DFT results

[PBE0-1/3] LaO8Ta2Y (C2, No. 5): Debye characteristic temperature from elastic data = 436.0 K